w-aluminum nitride, pair made of the N self-interstitial and the H interstitial (N_i–H_i), charge -1, spin 1/2, about Cs symmetry, nucleus: Al with 4 N at 1.76 to 1.92 Å, 1.76 Å from the atom with the most spin by HSE06 (remark: this charge is never the stable one; the isotropic part lacks core polarization) → ²⁷Al principal hyperfine constant A_ii (smallest in magnitude) -20.7 MHz, aluminum-27 A-tensor principal value ranked second by magnitude -28.9 MHz, ²⁷Al principal hyperfine constant A_ii (largest in magnitude) -29.7 MHz
α-alumina, Al self-interstitial (Al_i), charge 0, spin 1/2, about C3 symmetry, nucleus: Al with 3 O at 1.80 Å and 1 Al at 2.24 Å, part of the defect, 2.42 Å from the atom with the most spin by HSE06 (remark: the state is in doubt; the isotropic part lacks core polarization) → ²⁷Al principal hyperfine constant A_ii (smallest in magnitude) 341 MHz, aluminum-27 A-tensor principal value ranked second by magnitude 341 MHz, ²⁷Al principal hyperfine constant A_ii (largest in magnitude) 473 MHz